Simulation summary

compound, system, method, remark, energy relative to the polar form [meV per 4-atom cell]
single-layer SnS sheet with the SnS-type lattice, "at -2% strain along the zigzag axis with the other axis held, in a form with the cell's two metals shifted opposite ways, on the polar form's lattice", r2SCAN, not checked against measurements, 98.10
single-layer SnTe with the SnS-type structure, "in a form with the polar displacement turned along the zigzag axis, on the polar form's lattice", r²SCAN+rVV10, not checked against measurements, 10.71
an SnS-type monolayer of GeS, "at -4% biaxial strain, in a form with the polar displacement turned along the zigzag axis, on the polar form's lattice", r2SCAN, "not checked against measurements; the gap closes away from the polar form, so it's sensitive to the k-mesh", 804.48
an SnS-type monolayer of GeSe, "in a form with no polar shift, on the polar form's lattice", LDA, not checked against measurements, 28.07